Calculated properties

We ran HSE06 (partly with r2SCAN force constants) + T-matrix and Boltzmann transport on a boron substitutional on silicon in 3C-silicon carbide (-1 charge state, 1 × 10²⁰ defects per cm³, excluding phonon scattering by free carriers) (remark: the same calculation in r2SCAN missed its lab check on dopants that give free carriers; the defect's scattering is probably a little low) and found that its average inverse phonon lifetime due to defects at 2 THz is 0.027 ns⁻¹, its average inverse phonon lifetime due to defects at 3 THz is 0.14 ns⁻¹, its average inverse phonon lifetime due to defects at 4 THz is 0.45 ns⁻¹, its average inverse phonon lifetime due to defects at 6 THz is 2.4 ns⁻¹, its average inverse phonon lifetime due to defects at 8 THz is 12 ns⁻¹ and its average inverse phonon lifetime due to defects at 12 THz is 80 ns⁻¹.